Simulation summary

* (111) Zn2Sr2As3 surface (C2/m), Sr-terminated, with Zn beneath, from the bulk band edges: DFT-r2SCAN ionisation energy 2.9 eV
* (001) V3Ga2MgO8 surface (C2/m), Ga-terminated, with 4 O beneath, from the bulk band edges: DFT-r2SCAN ionisation energy 4.3 eV